Compound & Case & Functional & Remark & Result \\
\hline
H-transfer step from adsorbed Mo(CH$_2$CHCHCH$_2$)$_3$ to the Mo(110) surface, Mo(CH$_2$CHCHCH$_2$)$_3$* → Mo(CH$_2$CHCHCH$_2$)$_2$(CH$_2$CHCCH$_2$)* + H* & - & RPBE//rev-vdW-DF2 & - & transition-state energy relative to the adsorbed reactant 0.52 eV; TS energy vs. gas-phase reactant -2.43 eV \\
a single Ru adatom on one layer of pseudomorphic Ni on Ru(0001) & - & r²SCAN+rVV10 & not checked against measurements; the adatom is metastable, as it's lower once it enters or rearranges the surface; it may sink or react before it hops; it's partly embedded in the top layer; the added element's arrangement is assumed & hopping barrier along the easiest diffusion direction 0.519 eV \\
2H-WSe$_2$ & vacancy–vacancy complex (V$_{Se}$–V$_{Se}$), 2H polytype, at the measured lattice, charge 0, atom: W with 4 Se at 2.53 to 2.54 Å and 2 W at 2.80 Å, 2.3 Å from the defect & r2SCAN & the vacancy's electrons may be shared out unevenly & ground-state q$_{Bader}$(W) 0.75 e; W Bader charge variation ΔQ with respect to the perfect lattice -0.33 e \\
gallium zinc oxide (amorphous, 2 Ga per 1 Zn) & O atom (bonded to 1 Ga and 2 Zn; 3.15 Å from the defect) at interstitial H (charge -1; as H on metal; nearest metals Zn at 1.6 Å, Zn at 1.7 Å, Zn at 2.4 Å, Zn at 2.8 Å and Ga at 3.5 Å) & HSE06 on r²SCAN geometries & such values missed their lab check; a learned potential made the glass; usually not the lowest form at this charge; includes a lasting rearrangement of the glass & nuclear quadrupole coupling constant C_Q of ¹⁷O 5.84 MHz \\
F on O's site in amorphous In-Ga-Zn oxide (In:Ga:Zn = 3:2:1) & at an O site originally bonded to Ga at 1.84 Å, In at 2.08 Å, In at 2.11 Å & HSE06 (relaxed in HSE06) & a learned potential made the glass; not checked against measurements; one site in one model & reaction energy for filling the oxygen vacancy with ½F$_2$ (charge state 0 → +1, Fermi level at the CBM, negative if favorable) -4.51 eV; reaction energy for filling the oxygen vacancy with ½F$_2$ (charge state +2 → +1, Fermi level at the CBM, negative if favorable) -3.90 eV \\
gaseous TiS & name: titanium monosulfide & binary-encounter-Bethe (BEB) theory on Hartree-Fock orbitals with an ωB97M-V threshold & not checked against measurements; Hartree-Fock's electronic state may differ from DFT's & total electron-impact ionization cross section Q$_{ion}$(8 eV) 0.239 Å²; total electron-impact ionization cross section Q$_{ion}$(10 eV) 1.16 Å²; total electron-impact ionization cross section Q$_{ion}$(12 eV) 2.58 Å²; total electron-impact ionization cross section Q$_{ion}$(15 eV) 4.44 Å²; total electron-impact ionization cross section Q$_{ion}$(20 eV) 6.51 Å²; total electron-impact ionization cross section Q$_{ion}$(30 eV) 8.54 Å² \\
threefold-coordinated Si atom bonded to two Si and one O, close to the interface of HfO$_2$/SiO$_2$ on Si(001) & 0.5 Å into the Si from interface 4, the lower (001) face of Si against SiO2, total charge +1, reaction: Si-H → bare Si + H on a nearby anion & HISS & one path at one site in one model; the products have a lower arrangement; the same calculation in HSE06 missed its lab check & energy of the final state relative to the neutral passivated site alone and a hole at the valence edge of Si 1.97 eV \\
amorphous InGaZnO$_4$ quenched at 270 K/ps & O atom (neighbours Zn at 1.92 Å (which has 4 O), Zn at 1.97 Å (5 O), Zn at 2.07 Å (5 O), In at 2.13 Å (5 O); 2.47 Å from the defect) at interstitial H (charge 0; as H on metal; nearest metals Zn at 1.8 Å, Ga at 2.0 Å, Zn at 2.7 Å, In at 3.1 Å and Ga at 3.1 Å) & HSE06 on r²SCAN geometries & a learned potential made the glass; the structure isn't a minimum in HSE06; this form is never the stable one in HSE06 & s-orbital spin population in the atom's PAW sphere 0.003 electrons; p spin population ρ$_p$ inside the atom's PAW sphere 0.066 electrons \\
O$_2$ molecule at an interstitial site in amorphous InGaZnO with an In:Ga:Zn ratio of 1:2:1 & at a site beside a void where it rests at charge 0 as a triplet O2 molecule, with O bonded to no metal, and O bonded to no metal, Fermi level at the conduction band minimum, against O2 gas & r2SCAN & a learned potential made the glass; not checked against measurements, and a related check on crystals missed; without dispersion; one site in one model & formation energy at charge 0 0.27 eV; formation energy at charge -1 -0.25 eV \\
Mo-terminated A15 Mo3Al(110) with a flat, clean surface & cut with its top layer 0.87 Å above the next (Al) layer, primitive surface cell & LAK + Boltzmann transport & the same calculation in r2SCAN missed its lab check on pure metals & drift-momentum loss fraction 1 − p on electron scattering (specular = 0) 0.193; current-direction-averaged slope of film resistivity versus inverse thickness per surface, thick-film limit 4.31 μΩ cm nm; Δρ·d per surface, thick-film limit, I ∥ [001] 3.24 μΩ cm nm; Δρ·d per surface, thick-film limit, I ∥ [1$\bar{1}$0] 5.38 μΩ cm nm; 1 - p, unrelaxed (0 for a specular surface) 0.182; thickness-normalised excess resistivity Δρ·d for one surface of a thick film, 100% diffuse scattering 22.39 μΩ cm nm \\
amorphous Si$_{28}$B$_6$P$_4$O$_{75}$ (BPSG, 3 B : 2 P : 14 Si) & reaction Si-O + HF → Si-F + H-O of one molecule with one Si-O bond, at one 1.61 Å bond picked for a low product, with the attacked Si bonded to 4 O, and the leaving O to 1 B and 1 Si at an angle of 130° to the bond & transition-state theory on r²SCAN+rVV10 & not checked against measurements; the glass is a bond-switching model; no tunnelling or back reaction & decadic logarithm of the kinetic prefactor in s⁻¹ with the zero-point vibrational term at 900 °C 12.7 \\
second transition state in the aqueous cleavage of the Si-N bond of Si(CH3)2(NH2)-NHSiH3 (a cluster model of SiCN) by acid hydrolysis with H3O⁺ & 3 further explicit waters, etchant at 1 mol/L, associative path; at this point: H transfer & B3LYP-D4/C-PCM & - & Si–N distance to the leaving group 1.813 Å; magnitude of the imaginary vibrational frequency 602 cm^-1 \\
the gas-phase dissociation SiF3(SMe) → SiF2(SMe) + F & - & PBE0-D3(BJ)//ωB97X-D3(BJ) & not checked against measurements & D_0 6.58 eV \\
a-InGaZnO (In:Ga:Zn = 1:4:1) with one O atom replaced by Cl & charge +1, as a chloride ion, with Cl bonded to Zn at 2.32 Å, Zn at 2.42 Å, Ga at 2.60 Å, In at 2.60 Å & r2SCAN & a learned potential made the glass & wavenumber of the highest harmonic normal mode of the defect in a frozen host 286 cm^-1; Bader effective charge of that Cl -0.65 e \\
gas-phase dissociation Rh(C5Me5)(cod)⁺ → Rh(C5Me5)⁺ + cod & cod: 1,5-cyclooctadiene & ωB97M-V//ωB97X-D3(BJ) & not checked against measurements & energy change on dissociation at 0 K 3.24 eV \\
clean (111) facet of bixbyite-structured Y$_2$O$_3$ & C atom (in C2H3O2; bonded to 2 O and C) of reacted acetic acid (split into C2H3O2 (on Y) and H (on O)), coverage 0.52 per nm² & PBEsol ΔSCF on r²SCAN+rVV10 geometries & its lab check passed, but had no case like this; other products may be lower; less sure, as electrons probably drifted into a level that the hole pulls down & carbon 1s ionisation energy referred to the adsorbate-free surface's vacuum level after calibration against a single measured line 293.38 eV \\